crystal	theory	remark	result
R-3c Fe2O3(0001) on P-3c1 Mg4Ta2O9(0001)	r2SCAN+rVV10	-	work of separation 2.67 J/m²; shortest distance across 2.12 Å; interface dipole 1.86 eV
cubic ZnS (111)A/trigonal ZrSe₂ (0001) interface	r2SCAN+rVV10	-	work of separation 0.411 J/m²; shortest distance across 2.80 Å; interface dipole 0.156 eV
C2/c ZnSiO3(110) on Fm-3m HfO2(111)	r2SCAN+rVV10	-	work of separation 1.35 J/m²; shortest distance across 1.90 Å; interface dipole 0.231 eV
Rh (001)/corundum-structured Al₂O₃ (011̄2) interface	r2SCAN+rVV10	this method failed a lab check: a work of adhesion's change between two substrates	work of separation 1.81 J/m²; work of adhesion (at most twice the metal's surface energy) 1.81 J/m²; contact angle 114 degrees